## bond scission of adsorbed CH2CHCCH2O that gives CHCHCCH2O* and H* on ruthenium (10-11)
rev-vdW-DF2 results
TS C···H distance (bond cleavage): 1.61 Å
imaginary frequency of the transition state (magnitude, rigid slab): 832 cm⁻¹
Q_ads^TS (Bader, net): -1.07 e
zero-point energy correction to the forward activation energy: -0.12 eV

## W native oxide, modeled as a-WO3 with 4.1 OH/nm², MoO2Cl2 adsorbed on a full inhibitor layer of ethanol (bound by EtOH + OH* → C2H5O* + H2O; 3.4 per nm²), 1.46 nm² cell
HSE06-D3(BJ)//r2SCAN+rVV10 results
remark: not checked against measurements; one patch of a glass that a learned potential made
E_ads of the molecule (negative = bound): -0.89 eV

## antiparallel PtS2 homobilayer switching from AbC AcB to AbC BaC stacking by interlayer sliding, under a vertical pressure of 2 GPa, sites lettered from the bottom, anions in capitals
DFT (LDA) results
remark: not checked against measurements
lattice parameter fixed to that of the isolated monolayer: 3.519 Å
change in the electrostatic potential step (top vacuum minus bottom vacuum): -334.0 mV
half the magnitude of the change in 2D out-of-plane polarization on switching: 1.479 pC/m
activation energy for interlayer sliding: 47.37 meV per unit cell
area-normalized sliding barrier: 4.419 meV/Å^2
maximum shear stress along the interlayer sliding path: 1094 MPa

## amorphous In-Zn oxide (In:Zn = 1:1), In atom (bonded to 5 O; to 6 O without the defect; 2.34 Å from the defect) at an O vacancy (charge 0; the missing O was bonded to 2 In and 2 Zn; nearest metals Zn at 1.6 Å, In at 2.0 Å, Zn at 2.1 Å, In at 2.3 Å and Zn at 3.4 Å)
DFT-r2SCAN results
remark: not checked against measurements; a learned potential made the glass; it may ionize in a larger cell; with the core hole its sign may differ
In 1s XPS binding energy shift (initial-state approximation) referenced to the mean of all In sites in the defect-free film: 0.41 eV
initial-state chemical shift of the In 1s XPS binding energy from the same atom's defect-free value: 0.28 eV

## isolated system of two neutral antimony atoms, lowest electronic state found, classical scattering by the repulsive part of the potential, by centre-of-mass energy
scalar-relativistic ωB97M-V results
remark: not checked against measurements
diffusion cross-section Q⁽¹⁾ at E = 100 eV: 5.66 Å²
diffusion cross-section Q⁽¹⁾ at E = 300 eV: 3.69 Å²
diffusion cross-section Q⁽¹⁾ at E = 1000 eV: 2.11 Å²
diffusion cross-section Q⁽¹⁾ at E = 3000 eV: 1.13 Å²

## PH3 adsorbed on Si(100)-(2×1), with one F on each dimer atom, coverage 0.85 per nm², intact
r2SCAN+rVV10 results
remark: not checked against measurements
E_slab+ads − E_slab − E_ads,free: -0.34 eV

## aqueous cleavage of the As-O bond of As(OH)2-OAs(OH)2 (a cluster model of the native oxide of a III-V compound of As) by acid hydrolysis with H3O⁺, 3 further explicit waters, etchant at 1 mol/L, associative path
ωB97M-V/SMD//B3LYP-D4 results
remark: this method missed its lab check; probably too high, as the hydronium must stay beside the bond
ΔG(separated reactants → reactant complex) at 25 °C: 13.8 kJ mol⁻¹
free energy of the adduct intermediate relative to the isolated reactants at 25 °C: 57.8 kJ mol⁻¹
G(product complex) − G(separated reactants) at 25 °C: 22.8 kJ mol⁻¹

## bare α-Al2O3(0001), C atom (bonded to 3 H and N; one of 2 alike) of intact adsorbed HNMe2, coverage 0.73 per nm²
r2SCAN ΔSCF on r2SCAN+rVV10 geometries results
remark: not checked against measurements
core-level C 1s binding-energy shift (relative to C bonded to 3 H and N in gaseous HNMe2): 0.32 eV
initial-state part of the C 1s shift (relative to C bonded to 3 H and N in gaseous HNMe2): 1.27 eV
final-state (screening) part of the C 1s shift (relative to C bonded to 3 H and N in gaseous HNMe2): -0.95 eV

## wurtzite Ga0.75Sc0.25N containing 16.7 at.% aluminum relative to total cations, stress-free, one quasi-random Ga28Sc12Al8N48 cell
DFT-HSE06 results
remark: not checked against measurements
a lattice parameter: 3.261 Å
cell parameter c: 5.157 Å

## the gas-phase dissociative ionization e⁻ + IrOF → IrF + O⁺ + 2 e⁻
PBE0-D3(BJ)//ωB97X-D3(BJ) results
remark: not checked against measurements; includes a large, rough spin-orbit shift
Eth (thermochemical, 0 K): 19.46 eV

## octafluorocyclobutane adsorbed on Mo(110), with half a layer of O in threefold hollows (2×1), coverage 0.89 per nm², intact
r2SCAN+rVV10 results
net Bader charge of the adsorbate: -0.05 e
adsorbate-induced work function change: -0.15 eV

## monoclinic hafnium oxide, V(O)–Sn(Hf), charge -1, spin 1/2, on the O site with 3 Hf at a mean 2.08 Å, about C1 symmetry, nucleus: Hf with 6 O at 2.03 to 2.24 Å, 3.0 Å from the atom with the most spin
DD-PBE0 on HSE06 geometries results
Voronoi atomic spin population ρ: 0.128 electrons

## hexagonal aluminum nitride (AlN) (P6_3mc), slip by 1/3[-1-123] on the (11-22) plane, between atomic planes 1.01 Å apart
DFT-r2SCAN results
remark: not checked against measurements
unstable SFE with both in-plane and out-of-plane relaxation: 3796 mJ/m²
fractional slip displacement at the energy maximum, with lateral as well as normal relaxation: 0.73

## C (Fd-3m), Ca on C's site
DD-RSH-CAM results
zero-phonon line for electron capture in charge state 0: 2.98 eV
dFC (electron capture, initial charge state 0): 0.33 eV
mean energy of the phonons coupled to electron capture by a center of charge 0: 93 meV
lower bound on the electron–phonon coupling strength (Huang–Rhys S) for electron capture at defect charge 0: 3.6
classical barrier for nonradiative electron capture in the 0 charge state: 5.33 eV
free-to-bound emission peak (radiative electron capture, initial q = 0): 2.65 eV

## the reaction CH2CCHCCH* → CHCCHCCH* + H* on Si-terminated PtSi(011) (axes b < a < c)
harmonic transition-state theory on optB88-vdW//rev-vdW-DF2 results
remark: the same calculation in rev-vdW-DF2 missed its lab check on barriers
log10(k1/s⁻¹), forward step, T = 200 °C: -4.3
log10(k1/s⁻¹), forward step, T = 300 °C: -1.3
log10(k1/s⁻¹), forward step, T = 400 °C: 0.8
log10(k_rev/s⁻¹) at 300 °C, per site at unit coverages: 0.4
log₁₀ of the surface reaction probability per collision from the gas phase at 300 °C: 0.0

## NH2/NH-terminated amorphous Si3N4 (4.3 NH2/nm², 4.3 NH/nm²), reaction N-H* + Ru(EtCp)2 → N-Ru(EtCp)* + EtCpH (Ru(EtCp)2 = bis(ethylcyclopentadienyl)ruthenium) at a full inhibitor layer of trichloro(propyl)silane (bound by Si(nPr)Cl3 + H* → SiC3H7Cl2* + HCl; 2.6 per nm²), 1.16 nm² cell, gas at 10 Pa
transition-state theory on r2SCAN+rVV10 results
remark: not checked against measurements; a higher saddle may lie on the way; its edge-sharing tetrahedra may be unusually reactive; one patch of a glass that a learned potential made; the slab has a lower form; with estimated vibrations
kB T² d ln k/dT for the reaction from the adsorbed state at 250 °C: 4.08 eV
log10(A / s⁻¹) for the reaction from the adsorbed state at 250 °C: 12.9
log10 of the forward rate constant from the adsorbed state (s⁻¹) at 250 °C: -26.4
common logarithm of the rate coefficient for the reverse process (per second) at 250 °C: 2.5
log10 of the reactive sticking coefficient at 250 °C: -37.6